[r²SCAN+rVV10] Sr3Ag2As4 (C2/m): elastic shear modulus = 24.5 GPa, elastic modulus (E) = 63.7 GPa, Poisson ratio (ν) = 0.30, crystallographic density D_x = 5.74 g cm⁻³, bulk modulus = 49.6 GPa, universal elastic anisotropy index = 0.85
[r2SCAN] LiSr₂NH₂ (Pnma, orthorhombic): elastic shear modulus = 21.8 GPa, elastic modulus (E) = 54.2 GPa, Poisson ratio (ν) = 0.24, crystallographic density D_x = 3.27 g cm⁻³, bulk modulus = 31.4 GPa, universal elastic anisotropy index = 2.5
[r2SCAN] TiNbCP (P6₃mc, hexagonal): elastic shear modulus = 150 GPa, elastic modulus (E) = 366 GPa, Poisson ratio (ν) = 0.22, crystallographic density D_x = 5.83 g cm⁻³, bulk modulus = 215 GPa, universal elastic anisotropy index = 0.28
[r2SCAN] Na₅SiP₃ (P2₁/c, monoclinic): elastic shear modulus = 18.9 GPa, elastic modulus (E) = 47.7 GPa, Poisson ratio (ν) = 0.26, crystallographic density D_x = 2.09 g cm⁻³, bulk modulus = 32.9 GPa, universal elastic anisotropy index = 0.61
[r²SCAN+rVV10] PtSnS₄ (P2/m, monoclinic): elastic shear modulus = 27.6 GPa, elastic modulus (E) = 68.1 GPa, Poisson ratio (ν) = 0.23, crystallographic density D_x = 5.85 g cm⁻³, bulk modulus = 26.9 GPa, universal elastic anisotropy index = 6.2
[r²SCAN+rVV10] C₁₈H₁₄F₄I₂N₂S₂ (P1̄, triclinic): elastic shear modulus = 4.9 GPa, elastic modulus (E) = 12.5 GPa, Poisson ratio (ν) = 0.28, crystallographic density D_x = 2.08 g cm⁻³, bulk modulus = 9.2 GPa, universal elastic anisotropy index = 3.1
[r²SCAN+rVV10] Y6Ge3TeSe2 (C2/m): elastic shear modulus = 46.1 GPa, elastic modulus (E) = 113 GPa, Poisson ratio (ν) = 0.23, crystallographic density D_x = 5.58 g cm⁻³, bulk modulus = 69.9 GPa, universal elastic anisotropy index = 0.61
[r2SCAN] Sc₃P₂Se (P3̄m1, trigonal): elastic shear modulus = 68.1 GPa, elastic modulus (E) = 165 GPa, Poisson ratio (ν) = 0.21, crystallographic density D_x = 3.95 g cm⁻³, bulk modulus = 96.7 GPa, universal elastic anisotropy index = 0.26
[r2SCAN] Co₂P (Pm, monoclinic): elastic shear modulus = 101 GPa, elastic modulus (E) = 264 GPa, Poisson ratio (ν) = 0.30, crystallographic density D_x = 7.77 g cm⁻³, bulk modulus = 222 GPa, universal elastic anisotropy index = 0.23; vs measured: Co2P (Pnma): density = 7.546 g/cm³ (x-ray)
[r2SCAN] Hf2ZrNi2Rh2As4 (Pm): elastic shear modulus = 62.6 GPa, elastic modulus (E) = 165 GPa, Poisson ratio (ν) = 0.32, crystallographic density D_x = 9.74 g cm⁻³, bulk modulus = 153 GPa, universal elastic anisotropy index = 0.21
[r2SCAN] Ni4ZnIn (C2/m): elastic shear modulus = 52.0 GPa, elastic modulus (E) = 142 GPa, Poisson ratio (ν) = 0.36, crystallographic density D_x = 9.32 g cm⁻³, bulk modulus = 169 GPa, universal elastic anisotropy index = 2.6
[r²SCAN+rVV10] Ba₈Rh₃Pt (R3̄m, rhombohedral): elastic shear modulus = 6.6 GPa, elastic modulus (E) = 17.0 GPa, Poisson ratio (ν) = 0.28, crystallographic density D_x = 5.35 g cm⁻³, bulk modulus = 10.1 GPa, universal elastic anisotropy index = 2.3
[r2SCAN] MgRh2Al2 (P4/mbm): elastic shear modulus = 61.3 GPa, elastic modulus (E) = 162 GPa, Poisson ratio (ν) = 0.32, crystallographic density D_x = 6.40 g cm⁻³, bulk modulus = 154 GPa, universal elastic anisotropy index = 2.5
[r²SCAN+rVV10] HgCdTe2 (I-42d): elastic shear modulus = 13.5 GPa, elastic modulus (E) = 36.5 GPa, Poisson ratio (ν) = 0.36, crystallographic density D_x = 6.81 g cm⁻³, bulk modulus = 42.9 GPa, universal elastic anisotropy index = 1.2
[r²SCAN+rVV10] Ba₁₂Pt₅Ag (C2/m, monoclinic): elastic shear modulus = 6.3 GPa, elastic modulus (E) = 16.6 GPa, Poisson ratio (ν) = 0.32, crystallographic density D_x = 5.55 g cm⁻³, bulk modulus = 14.3 GPa, universal elastic anisotropy index = 2.0
[r2SCAN] Ba₂NiC₂ (P3̄m1, trigonal): elastic shear modulus = 22.9 GPa, elastic modulus (E) = 60.5 GPa, Poisson ratio (ν) = 0.32, crystallographic density D_x = 5.20 g cm⁻³, bulk modulus = 49.1 GPa, universal elastic anisotropy index = 6.6
[r2SCAN] Mn₆RuIr (P4/m, tetragonal): elastic shear modulus = 78.3 GPa, elastic modulus (E) = 196 GPa, Poisson ratio (ν) = 0.25, crystallographic density D_x = 9.36 g cm⁻³, bulk modulus = 132 GPa, universal elastic anisotropy index = 1.5
[r2SCAN] SrPd₅Te₂ (Immm, orthorhombic): elastic shear modulus = 16.9 GPa, elastic modulus (E) = 47.9 GPa, Poisson ratio (ν) = 0.42, crystallographic density D_x = 8.82 g cm⁻³, bulk modulus = 94.0 GPa, universal elastic anisotropy index = 2.6
[r2SCAN] Mg4PdAg3 (P4/mmm): elastic shear modulus = 31.3 GPa, elastic modulus (E) = 82.6 GPa, Poisson ratio (ν) = 0.32, crystallographic density D_x = 6.27 g cm⁻³, bulk modulus = 76.7 GPa, universal elastic anisotropy index = 2.8
[r2SCAN] YHfRh₂ (P4/mmm, tetragonal): elastic shear modulus = 40.6 GPa, elastic modulus (E) = 111 GPa, Poisson ratio (ν) = 0.37, crystallographic density D_x = 10.5 g cm⁻³, bulk modulus = 144 GPa, universal elastic anisotropy index = 0.06
[r2SCAN] Ca₈In₂SiN₄ (Ibam, orthorhombic): elastic shear modulus = 29.6 GPa, elastic modulus (E) = 73.4 GPa, Poisson ratio (ν) = 0.24, crystallographic density D_x = 3.11 g cm⁻³, bulk modulus = 47.1 GPa, universal elastic anisotropy index = 0.45
[r2SCAN] Mn₃NiN antiperovskite: elastic shear modulus = 85.3 GPa, elastic modulus (E) = 212 GPa, Poisson ratio (ν) = 0.24, crystallographic density D_x = 6.75 g cm⁻³, bulk modulus = 137 GPa, universal elastic anisotropy index = 0.27
[r2SCAN] CaAu₂Zn₂ (I4/mmm, tetragonal): elastic shear modulus = 15.8 GPa, elastic modulus (E) = 44.4 GPa, Poisson ratio (ν) = 0.41, crystallographic density D_x = 9.43 g cm⁻³, bulk modulus = 74.4 GPa, universal elastic anisotropy index = 1.4
[r2SCAN] ScHfRhIr (F4̄3m, cubic): elastic shear modulus = 28.4 GPa, elastic modulus (E) = 81.1 GPa, Poisson ratio (ν) = 0.43, crystallographic density D_x = 12.7 g cm⁻³, bulk modulus = 185 GPa, universal elastic anisotropy index = 14